DFT results

[r²SCAN] Zr2Au6Al in C2/m: mean atoms-in-molecules (AIM) charge on Zr = 1.83 e, mean atoms-in-molecules (AIM) charge on Au = -0.87 e, mean atoms-in-molecules (AIM) charge on Al = 1.57 e
[r²SCAN] HoMo6Se8 in R-3: mean atoms-in-molecules (AIM) charge on Ho = 1.93 e, mean atoms-in-molecules (AIM) charge on Mo = 0.82 e, mean atoms-in-molecules (AIM) charge on Se = -0.85 e
[r2SCAN+rVV10] rhombohedral Zn₃MnCr₈Te₁₆ in No. 160: mean atoms-in-molecules (AIM) charge on Zn = 0.59 e, mean atoms-in-molecules (AIM) charge on Mn = 0.94 e, mean atoms-in-molecules (AIM) charge on Cr = 1.04 e, mean atoms-in-molecules (AIM) charge on Te = -0.69 e
[r²SCAN] cubic Zr₃Ga in No. 221: mean atoms-in-molecules (AIM) charge on Zr = 0.52 e, mean atoms-in-molecules (AIM) charge on Ga = -1.56 e